First-principles data

YPt2Sb2 (I4/mmm) by PET-OMat-S (machine-learned potential) => volume 23.2 Å³/atom
monoclinic F2 Lu1 N1 P1 Sb1 (Pm), (010) biaxial strain, ε = +2.4% by PET-OMat-S (machine-learned potential) => volume 19.1 Å³/atom